Simulation summary

Q: What does DFT-r2SCAN give for a suspended 0.77 nm diameter [001]-oriented nanowire of tetragonal MoSi2 (molybdenum disilicide) (#139) (wire stoichiometry Mo9Si18, 27-atom 1D unit cell, axial current, 300 K, resolved by projection on spheres around the atoms)?
A: The proportion of the total ballistic conductance G_bal on atoms with reduced coordination is 95.0 %.

Q: What does DFT-r2SCAN give for a free-standing 4 nm thick (110) film of RhAl (Pm-3m) (19 atomic layers, 300 K, current along [001], by projection on atomic spheres)?
A: The fraction of the ballistic conductance carried by layer 7 from the top (Al/Rh) is 4.8 %, the fraction of the ballistic conductance carried by layer 8 from the top (Al/Rh) is 4.9 %, the fraction of the ballistic conductance carried by layer 9 from the top (Al/Rh) is 4.8 % and the fraction of the ballistic conductance carried by layer 10 from the top (Al/Rh) is 4.8 %.

Q: What does DFT-PBEsol give for a suspended 1.01 nm diameter [100]-oriented nanowire of cubic Pt (platinum) (#225) (periodic cell of 21 atoms, current parallel to the wire at 300 K, weighted by atomic-sphere projections)?
A: The proportion of the total ballistic conductance G_bal on atoms with reduced coordination is 85.0 %.

Task: estimate the DFT-r2SCAN result for a freestanding 1.1 nm (111) film of cubic Rh (rhodium) (#225) (5-atomic-layer slab, ordered H adsorption on the top side at 8 × 10¹⁴ atoms/cm², conduction along [10-1] at 300 K, site-projected within atomic spheres) (remark: magnetic here, unlike the bulk, perhaps spuriously; functionals differ widely on its moments).
Answer: relative contribution of adsorbed hydrogen to the ballistic conductance 0.1 %, relative contribution of atomic layer 1 from the top to the ballistic conductance 21.0 %, relative contribution of atomic layer 2 from the top to the ballistic conductance 21.0 %, relative contribution of atomic layer 3 from the top to the ballistic conductance 16.6 %, relative contribution of atomic layer 4 from the top to the ballistic conductance 19.9 % and relative contribution of atomic layer 5 from the top to the ballistic conductance 21.3 %

Q: What does DFT-r2SCAN give for a freestanding 1.82 nm (110) film of cubic NiAl (nickel monoaluminide) (#221) (9-atomic-layer slab, ordered H adsorption on the top side at 8.6 × 10¹⁴ atoms/cm², conduction along [001] at 300 K, site-projected within atomic spheres)?
A: The relative contribution of adsorbed hydrogen to the ballistic conductance is 0.2 %, the fraction of the ballistic conductance carried by layer 1 from the top (Al/Ni) is 7.2 %, the fraction of the ballistic conductance carried by layer 2 from the top (Al/Ni) is 9.4 %, the fraction of the ballistic conductance carried by layer 3 from the top (Al/Ni) is 11.8 %, the fraction of the ballistic conductance carried by layer 4 from the top (Al/Ni) is 10.8 % and the fraction of the ballistic conductance carried by layer 5 from the top (Al/Ni) is 10.8 %.

Q: What does DFT-r2SCAN give for a freestanding 1.23 nm (111) film of cubic CoSi2 (cobalt disilicide) (#225) (12 atomic planes, both surfaces ending in Si 0.77 Å above the adjacent Co plane as cut, ordered H overlayer adsorbed on the upper surface at 8.2 atoms nm⁻², current in the [10-1] direction at 300 K, from atomic-sphere projections)?
A: The layer-resolved ballistic conductance fraction (layer 12 from the top, Si plane) is 5.2 %.

Task: estimate the DFT-r2SCAN result for a freestanding 1.1 nm (100) film of cubic Mo (molybdenum) (#229) (7-atomic-layer slab, ordered Cl adsorption on the top side at 10.1 × 10¹⁴ atoms/cm², conduction along [001] at 300 K, site-projected within atomic spheres) (remark: its moments are unsure; the adsorbed atoms are so close that they probably repel and overlap; a lower magnetic state may have been missed).
Answer: relative contribution of adsorbed chlorine to the ballistic conductance 1.5 %, relative contribution of atomic layer 1 from the top to the ballistic conductance 23.5 %, relative contribution of atomic layer 2 from the top to the ballistic conductance 6.1 %, relative contribution of atomic layer 3 from the top to the ballistic conductance 9.7 %, relative contribution of atomic layer 4 from the top to the ballistic conductance 6.6 % and relative contribution of atomic layer 5 from the top to the ballistic conductance 13.4 %

Task: estimate the DFT-r2SCAN result for a free-standing 1.75 nm thick (100) film of CoSi (P213) (32 atomic layers, both faces Co/Si-terminated and cut 0.87 Å above the next Co/Si layer, 300 K, current along the more conductive in-plane <100> axis, by projection on atomic spheres) (remark: magnetic here, unlike the bulk, perhaps spuriously; functionals differ widely on its moments).
Answer: layer-resolved ballistic conductance fraction (layer 1 from the top, Co plane) 3.7 %, layer-resolved ballistic conductance fraction (layer 2 from the top, Si plane) 0.8 %, layer-resolved ballistic conductance fraction (layer 3 from the top, Si plane) 1.1 %, layer-resolved ballistic conductance fraction (layer 4 from the top, Co plane) 8.1 %, layer-resolved ballistic conductance fraction (layer 5 from the top, Co plane) 4.3 % and layer-resolved ballistic conductance fraction (layer 6 from the top, Si plane) 0.3 %

Task: estimate the DFT-r2SCAN result for a freestanding 2.22 nm (111) film of cubic Ir (iridium) (#225) (10 ML, T = 300 K, I ∥ [10-1], atomic-sphere projection).
Answer: relative contribution of atomic layer 1 from the top to the ballistic conductance 12.3 %, relative contribution of atomic layer 2 from the top to the ballistic conductance 10.3 %, relative contribution of atomic layer 3 from the top to the ballistic conductance 8.9 %, relative contribution of atomic layer 4 from the top to the ballistic conductance 9.1 % and relative contribution of atomic layer 5 from the top to the ballistic conductance 9.5 %

Q: What does DFT-r2SCAN give for a free-standing 1.24 nm thick (111) film of Cu (Fm-3m) (6 atomic layers, with 9 N atoms/nm² adsorbed in an ordered layer on the top face, 300 K, current along [10-1], by projection on atomic spheres) (remark: the adsorbed layer is unstable against desorbing as molecules)?
A: The relative contribution of atomic layer 6 from the top to the ballistic conductance is 14.9 %.

Task: estimate the DFT-r2SCAN result for a free-standing 0.94 nm diameter [111] nanowire of W (Im-3m) (12 atoms per repeat, 300 K, current along the wire, by projection on atomic spheres).
Answer: proportion of the total ballistic conductance G_bal on atoms with reduced coordination 91.0 %

Task: estimate the DFT-r2SCAN result for a freestanding 0.99 nm (110) film of tetragonal CuAl2 (copper dialuminide) (#140) (9 atomic layers, symmetric Al termination, as-cut d12 = 1.35 Å to the subsurface Al layer, T = 300 K, I ∥ [001], atomic-sphere projection).
Answer: layer-resolved ballistic conductance fraction (layer 1 from the top, Al plane) 11.3 %, layer-resolved ballistic conductance fraction (layer 2 from the top, Al plane) 4.6 %, layer-resolved ballistic conductance fraction (layer 3 from the top, Cu plane) 25.0 %, layer-resolved ballistic conductance fraction (layer 4 from the top, Al plane) 4.8 % and layer-resolved ballistic conductance fraction (layer 5 from the top, Al plane) 8.5 %

Q: What does DFT-r2SCAN give for a free-standing 1.03 nm thick (110) film of PtAl (P213) (18 atomic layers, both faces Al-terminated and cut 0.65 Å above the next Al/Pt layer, 300 K, current along [001], by projection on atomic spheres)?
A: The layer-resolved ballistic conductance fraction (layer 1 from the top, Al plane) is 2.3 %, the fraction of the ballistic conductance carried by layer 2 from the top (Al/Pt) is 10.2 %, the layer-resolved ballistic conductance fraction (layer 3 from the top, Pt plane) is 8.8 %, the layer-resolved ballistic conductance fraction (layer 4 from the top, Pt plane) is 6.4 %, the fraction of the ballistic conductance carried by layer 5 from the top (Al/Pt) is 8.0 % and the layer-resolved ballistic conductance fraction (layer 6 from the top, Al plane) is 1.1 %.

Task: estimate the DFT-r2SCAN result for a suspended 0.78 nm diameter [111]-oriented nanowire of cubic Al3Sc (scandium trialuminide) (#221) (wire stoichiometry Al15Sc5, 20-atom 1D unit cell, axial current, 300 K, resolved by projection on spheres around the atoms) (remark: magnetic here, unlike the bulk, perhaps spuriously; another spin state competes).
Answer: proportion of the total ballistic conductance G_bal on atoms with reduced coordination 95.0 %

Q: What does DFT-r2SCAN give for a freestanding 1.8 nm (112) film of tetragonal TaAs (tantalum arsenide) (#109) (asymmetric slab of 16 atomic layers, Ta-terminated top surface, T = 300 K, transport along [1-10], projected onto atomic spheres) (remark: magnetic here, unlike the bulk, perhaps spuriously; functionals differ widely on its moments; very sensitive to the Fermi level)?
A: The layer-resolved ballistic conductance fraction (layer 13 from the top, Ta plane) is 5.4 %, the layer-resolved ballistic conductance fraction (layer 14 from the top, As plane) is 1.2 %, the layer-resolved ballistic conductance fraction (layer 15 from the top, Ta plane) is 16.5 % and the layer-resolved ballistic conductance fraction (layer 16 from the top, As plane) is 1.7 %.

Task: estimate the DFT-r2SCAN result for a suspended 0.78 nm diameter [100]-oriented nanowire of tetragonal NbP (niobium phosphide) (#109) (wire stoichiometry Nb5P5, 10-atom 1D unit cell, axial current, 300 K, resolved by projection on spheres around the atoms).
Answer: proportion of the total ballistic conductance G_bal on atoms with reduced coordination 92.0 %